First-principles data

According to PET-MAD-S 1.6 (machine-learned potential), a two-dimensional crystal of niobium selenide (NbSe₂) has a lowest optical phonon at the zone centre (negative if imaginary) of 111.8 cm⁻¹.
According to optB88-vdW, TaTiW₂ intermetallic [Pmmm] has an energy of formation of -0.03 eV/atom.
At the PBE level, a two-dimensional crystal of zirconium sulfide (ZrS₂) (isotropic in-plane strain of +1.5%) shows an energy relative to the unstrained cell of 5.225 meV/atom and a mean in-plane stress, positive in tension of 1.665 N/m.
According to r²SCAN, cesium potassium chloride (CsK₃Cl₄) [Pm3̄m] (biaxial ε∥ = +1.6%, (001) plane) has a volume of 35.5 Å³/atom.
According to PBEsol, zirconium molybdenum chromium nitride (Zr₂Mo₅CrN₈) [P2/m] (biaxial ε∥ = +3.6%, (001) plane) (remark: doubtful) has a net moment of 0.07 μB/atom.
At the PET-OMat-S (machine-learned potential) level, CSi₅ [I4̄m2] shows a lowest optical phonon at the zone centre (negative if imaginary) of 136.6 cm⁻¹.
According to HSE06@PBE, ice VIII (H2O) [I41/amd] (+0.5% biaxial strain in the (001) plane) has a calculated band gap of 7.25 eV. In the lab, unstrained H2O (ice, P63/mmc) shows an optical gap of 7.4 eV (ultraviolet absorption edge).
According to PBE, cubic CsO4Cl [F-43m] (+2.4% biaxial strain in the (001) plane) (remark: doubtful) has a lowest optical phonon at the zone centre (negative if imaginary) of -39.61 cm⁻¹.